Simulation summary

rev-vdW-DF2//r2SCAN+rVV10 predicts that CH<sub>4</sub>/fluorinated m-HfO<sub>2</sub>(-111) (18.3 F nm⁻²) (molecularly adsorbed at 0.76 per nm²) (remark: not checked against measurements; the surface is metastable, as it has a lower form) has an adsorption energy (negative if bound) of -0.13 eV.